Simulation summary

compound, symmetry, method, remark, result, observed
Mn5TeCl9, "P-3m1, trigonal", r2SCAN+rVV10, the magnetic order is undecided, max. atomic moment 4.45 μ_B; magnetic polarization J 0.14 T; ferromagnetic stabilization energy relative to the lowest competing magnetic order -1 meV per magnetic atom, -
perovskite RbMnF3, Pm-3m, r2SCAN+U, -, compression modulus 69 GPa, "bulk modulus 67.23 GPa (perovskite (cubic), 295 K, adiabatic, ultrasonic pulse)"
Cu2MgGeSe4, "Pmn21, orthorhombic", r2SCAN+rVV10, -, compression modulus 65 GPa, -
Nb8Fe7IrSb8, "R3m, rhombohedral", r²SCAN, -, crystallographic density Dx 8.83 g/cm^3; energy above the convex hull of competing phases 194 meV/atom; cohesive energy Ec 4.75 eV per atom; electronic DOS g(EF) 0.31 per eV per atom, -